- aluminum phosphide (100)/zinc germanium phosphide (100) interface, lattice match 3: DFT-HSE06 (remark: not checked against measurements) band offset VBM(AlP) − VBM(ZnGeP₂) -0.65 eV, band offset CBM(AlP) − CBM(ZnGeP₂) -0.25 eV
- interface between titanium nitride (001) and zirconium nitride (110): r²SCAN+rVV10 work of interfacial separation per unit area 2.08 J m-2, W_ad (capped at 2γ_metal) 2.08 J m-2, Young–Dupré contact angle 80 deg, equilibrium interface separation d_eq 2.29 Å
- monolayer SnSe on Sb(01-12): r²SCAN+rVV10 rigid work of separation 0.456 J m-2, contact work function 4.223 eV, shift of the vacuum level caused by the 2D overlayer -0.045 eV
- Amm2 KNbO3(100) on Fm-3m PbS(100): r²SCAN+rVV10 interface separation energy 0.40 J m-2, shortest film–substrate distance 2.63 Å, dipole-induced potential shift at the interface -1.59 eV
- crystalline Ni₃Ta/a-HfSiO₄, interfacial oxygen 7 nm⁻²: DFT-r2SCAN (remark: a learned potential made the glass) work function Φ of the detached electrode 5.259 eV, unrelaxed work of adhesion 2.051 J m-2
- cubic cadmium sulfide (111)A/gallium arsenide (111)B interface, lattice match 3: r²SCAN+rVV10 with HSE06 band edges (remark: not checked against measurements) band offset VBM(CdS) − VBM(GaAs) -1.82 eV, band offset CBM(CdS) − CBM(GaAs) -1.01 eV
- amorphous Be2La2O5 on Si3Ge: DFT-r2SCAN (remark: a learned potential made the glass; this method failed its lab check) density ρ of the insulating film 5.302 g/cm^3, ε_∞ of the gate dielectric 3.806
- gallium arsenide/In₀.₃₁₂₅Al₀.₆₈₇₅As₀.₁₈₇₅P₀.₈₁₂₅ heterojunction on GaAs(001): HSE06+SOC band offset CBM(In₀.₃₁₂₅Al₀.₆₈₇₅As₀.₁₈₇₅P₀.₈₁₂₅) − CBM(GaAs) 0.068 eV, band offset VBM(GaAs) − VBM(In₀.₃₁₂₅Al₀.₆₈₇₅As₀.₁₈₇₅P₀.₈₁₂₅) 0.691 eV, calculated energy gap of GaAs 1.304 eV, calculated energy gap of In₀.₃₁₂₅Al₀.₆₈₇₅As₀.₁₈₇₅P₀.₈₁₂₅ 2.064 eV
- pentatitanium trisilicide on In₂AsP (110): DFT-r2SCAN interfacial energy 0.30 J m-2
- amorphous Y0.8Ba0.2O1.4 on 4H-SiC: DFT-r2SCAN (remark: a learned potential made the glass) density ρ of the insulating film 4.859 g/cm^3, ε_∞ of the gate dielectric 3.607
- palladium diarsenide (111) on top of SrZn₂As₂ (0001): r²SCAN+rVV10 shortest film–substrate distance 2.44 Å, dipole-induced potential shift at the interface 0.28 eV
- Ca(111) on ZnO(10−10) (wurtzite structure): r²SCAN+rVV10 with HSE06 band edges Schottky barrier to the conduction band -0.71 eV
- indium tantalate (110) on top of indium arsenide (110): r²SCAN+rVV10 interface separation energy 0.63 J m-2, shortest film–substrate distance 2.06 Å, dipole-induced potential shift at the interface 0.19 eV
- C2/m CuAl(001) on P4/nmm PrOI(001): r²SCAN+rVV10 shortest film–substrate distance 2.93 Å, dipole-induced potential shift at the interface 0.76 eV
- crystalline Nb₃MoC₄/a-ZrO₂, interfacial oxygen 7 nm⁻²: DFT-r2SCAN (remark: a learned potential made the glass) work function Φ of the detached electrode 5.610 eV
- O substituting for As at the NiAl(001)/GaAs(001) interface, 1.56×10¹⁴ cm⁻²: DFT-r2SCAN (remark: an idealized interface; this method failed its lab check on Si and Ge) Schottky barrier height for electrons, φ_Bn 0.55 eV, p-type SBH 0.41 eV